[PBE0-D3(BJ)//ωB97X-D3(BJ)] gaseous Fe(CO)4(NH3), name: amminetetracarbonyliron (remark: not checked against measurements; the double hybrid and the other functionals disagree): vertical ionization potential = 7.49 eV, first adiabatic ionization energy = 6.70 eV, adiabatic electron affinity (AEA) with the anion as a loose complex of fragments = 1.48 eV
[B2GP-PLYP-D3(BJ)//ωB97X-D3(BJ)] the gas-phase dissociative electron attachment e⁻ + HOCl → ClO⁻ + H (remark: not checked against measurements): 0 K thermochemical threshold energy = 1.70 eV
[r2SCAN+rVV10] coherent epitaxial Ni film on Ti(0001), 3 ML thick (remark: the slab's magnetism may be an artefact): WF = 4.26 eV, nearest-neighbor distance from the first layer to substrate Ti = 2.46 Å, magnitude of the Hirshfeld spin moment per top-layer atom = 0.82 Bohr magnetons, surface-layer d-band centre with respect to the Fermi level = -1.35 eV
[TASK] Al_In near the a-HfO2/a-In3GaZn2O8 interface, 1.5 angstroms inside the In3GaZn2O8 (amorphous) from interface 1 (remark: one site in one model; one charge is only metastable; the glass itself may hold the carrier; the same calculation in HSE06 missed its lab check): Et − Ev (+1/0), a-In3GaZn2O8 = -0.35 eV
[transition-state theory on rev-vdW-DF2//r2SCAN+rVV10] clean ruthenium (0001) surface, reaction [C4H10O3P]H* + Ru(EtCp)2 → [C4H10O3P]Ru(EtCp)* + EtCpH (Ru(EtCp)2 = bis(ethylcyclopentadienyl)ruthenium) at a full inhibitor layer of butylphosphonic acid (bound by BuPO3H2 → PC4H10O3* + ½ H2; 5.7 per nm²), 10 Pa gas pressure, 1.57 nm² cell (remark: not checked against measurements; from a constrained structure, not a true saddle; the final products' energy is unknown; the reference layer relaxed to a lower form; with estimated vibrations): log₁₀ of the net reaction rate per surface site (s⁻¹) at 150 °C, side reactions ignored = -82.4, log₁₀ of the net reaction rate per surface site (s⁻¹) at 250 °C, side reactions ignored = -66.9, log₁₀ of the net reaction rate per surface site (s⁻¹) at 350 °C, side reactions ignored = -56.4
[ωB97M-V/SMD//B3LYP-D4] aqueous cleavage of the Al-O bond of Al(OH)2(H2O)-OSi(OH)3 (a cluster model of a silicate of Al) by NH2OH (by its O), plus 3 explicit H2O, etchant conc. 1 M, route beginning with attachment of the incoming group to the metal (remark: this method missed its lab check; includes the metal's uptake of water; the metal may hold too few waters; forms with a further bridge, which can be much lower, were left out): free energy of the pre-reaction complex with respect to the isolated reactants at 25 °C = -26.9 kJ mol⁻¹, Gibbs energy of activation Δ‡G for TS1 measured from the isolated reactants (formation of the Al-O bond, 25 °C) = 14.5 kJ mol⁻¹, Gibbs free energy of the first intermediate (bond intact, new non-water ligand on the metal) relative to the separated reactants at 25 °C = -23.0 kJ mol⁻¹, ΔG(TS2, 2 H transfers) vs. separated reactants at 25 °C = 29.1 kJ mol⁻¹, ΔG(separated reactants → Int2) at 25 °C, with the bond still intact and a new ligand other than water on the metal = 6.0 kJ mol⁻¹, Gibbs free energy of TS3 (Al-O bond cleavage) relative to the separated reactants at 25 °C = 12.5 kJ mol⁻¹
[binary-encounter-Bethe (BEB) theory on Hartree-Fock orbitals with an ωB97M-V threshold] gaseous Si(iBu)F3, name: trifluoro(isobutyl)silane (remark: not checked against measurements): total ionization cross section at an incident electron energy of 12 eV = 0.0450 Å², total ionization cross section at an incident electron energy of 15 eV = 0.635 Å², total ionization cross section at an incident electron energy of 20 eV = 3.01 Å², total ionization cross section at an incident electron energy of 30 eV = 7.92 Å², total ionization cross section at an incident electron energy of 50 eV = 12.7 Å², total ionization cross section at an incident electron energy of 70 eV = 14.3 Å²
[optB88-vdW//r2SCAN+rVV10] clean tungsten (110) surface, Mo(CO)6 adsorbed on a full inhibitor layer of butylamine (bound by BuNH2 → C4H10N* + ½ H2; 6.1 per nm²), 1.48 nm² of surface per supercell (remark: not checked against measurements): energy of molecular adsorption, with negative values meaning bound = -0.45 eV
[PBEsol on rescaled r2SCAN geometries] NiSi [Pnma], free-standing 1.17 nm thick (010) film, 7 atomic layers, with 3.5 O atoms/nm² adsorbed in an ordered layer on the top face, 300 K, current along [100] (remark: not checked against measurements): ballistic conductance per unit width at E − EF = -0.2 eV = 6.08 G₀/nm, ballistic conductance per unit width at E − EF = -0.1 eV = 6.92 G₀/nm, ballistic conductance per unit width at E − EF = +0.1 eV = 7.55 G₀/nm, ballistic conductance per unit width at E − EF = +0.2 eV = 7.86 G₀/nm
[r2SCAN+rVV10] (110) facet of ZnF2, reaction Zn(PMe3)* + 2 F* → Zn vacancy + ZnF2(PMe3)(g) at a top Zn atom (originally bonded to 5 F), periodic surface cell, 1.65 nm² in area (remark: not checked against measurements): E_des of the etch product = 4.89 eV
[optB88-vdW//rev-vdW-DF2] NH3* → NH2* + H* on Mo(110) already carrying 12.5 × 10¹⁴ CO/cm², slab area 1.12 × 10⁻¹⁴ cm² per cell (remark: the same calculation in rev-vdW-DF2 missed its lab check on clean surfaces' barriers; any barrier to entering the layer is left out): transition-state energy referenced to the vapor-phase reactant = 0.38 eV
[HISS] monoclinic HfO2 [#14], carbon incorporated on the oxygen sublattice, O site, CN = 3 (Hf), d_avg = 2.08 Å, M = 1 μB (q = +5), 0 μB (q = +4) (remark: it has rearranged away from the named sites; one charge is never the lowest (negative U)): configuration-coordinate difference ΔQ between the q = +5 and q = +4 equilibrium geometries = 12.16 amu^½ Å, largest single-atom relaxation between charge states +5 and +4 = 2.40 Å